compound, symmetry, case, functional, remark, result
wurtzite GaN, P63mc, "B on Ga's site next to Mg on Ga's site, charge -1, C1 symmetry, local vibrational mode: the 5th highest of 8, in a phonon gap", r²SCAN, "its lab check passed, but had no case like this", harmonic vibrational wavenumber 503 cm-1; harmonic LVM frequency for ¹⁰B instead of ¹¹B at the defect B site 510 cm-1
gas-phase dissociative electron attachment e⁻ + Ru(allyl)(CO)2 → Ru(CO)2 + allyl⁻, -, -, ωB97M-V//ωB97X-D3(BJ), not checked against measurements, thermochemical threshold at 0 K 2.74 eV
InGaZnO4 (IGZO), No. 10, "substitutional platinum impurity at the gallium site, Ga and Zn ordered in rows, charge 0, spin 1/2, about Cs symmetry, nucleus: Ga with 5 O at 1.91 to 2.02 Å, 3.14 Å from the atom with the most spin", HSE, -, ⁶⁹Ga quadrupole coupling constant 15.4 MHz; electric field gradient asymmetry parameter 0.58; spin-up minus spin-down electron count in the atom's Voronoi cell -0.002 electrons; net s-electron spin within the atom's projector augmented-wave sphere -0.001 electrons; p-orbital spin population in the atom's PAW sphere -0.001 electrons
clean (111) facet of Pt, -, "reaction RuO4 → RuO3* + O*, supercell area of 1.07 nm²", optB88-vdW//r2SCAN+rVV10, not checked against measurements; its electronic state is in doubt, "reaction energy to the adsorbed products, relative to the separated reactants -1.63 eV"
"Ge(100)-(2×1), with one H on each dimer atom", -, "band of the N-C stretch of CH2 bonded to C and N (mixed with the N-C stretch of CH3 bonded to N; skeletal bend at Hf bonded to Ge and three N; one mode per cell) at the reacting site after the step Ge-H* + Hf(NEtMe)4 → Ge-Hf(NEtMe)3* + HNEtMe, 1.3 nm² cell", GGA-PBEsol, not checked against measurements; the product may have lower forms, "infrared intensity I⊥ (per cell, field perpendicular to the surface plane) 5.5 km/mol"
clean (110) facet of W, -, "reaction MoOF4 → MoF4* + O* at a full inhibitor layer of acetylacetone (enol) (bound by Hacac → C5H7O2* + ½ H2; 2.7 per nm²), less one molecule per cell,, in-plane cell area 1.48 nm², pressure of the gas 10 Pa", transition-state theory on optB88-vdW//r2SCAN+rVV10, not checked against measurements; its electronic state is in doubt; with estimated vibrations, "Arrhenius activation energy of the surface reaction starting from the adsorbed state at 400 °C 0.35 eV; log10 k_fwd (k_fwd in s⁻¹, adsorbed reactant) at 400 °C 10.6; lg(k_rev/s⁻¹), T = 400 °C 6.2; log10 of the reaction probability at 400 °C 0.0"
Zr3Rh5, No. 63, "crystal structure from r²SCAN, cell edges b, c, a in order of increasing length", HSE06 + Boltzmann transport with a constant relaxation time, the same calculation in r2SCAN missed its lab check on Hall coefficients for a constant mean free path; a component's sign depends on the scattering that is assumed, "ordinary RH at 295 K (H ∥ a, low-field limit, negative if electron-like) 4.97 ×10⁻¹⁰ m³/C; ordinary RH (B ∥ b, B → 0, 295 K) 1.07 ×10⁻¹⁰ m³/C; ordinary part of the weak-field Hall coefficient at 295 K for H//c (RH < 0 if electron-like) 4.16 ×10⁻¹⁰ m³/C; low-field ordinary Hall constant at 295 K, averaged over field directions (positive if hole-like) 3.40 ×10⁻¹⁰ m³/C"
"NbI5 + Si2H6 → Nb(SiH3)I4 + SiH3I (silylation, gas phase)", -, -, ωB97M-V on a saddle from the learned potential OrbMol-v2, not checked against measurements; DFT didn't confirm this saddle, singlet transition-state energy without ZPE relative to the free reactants 110.2 kJ/mol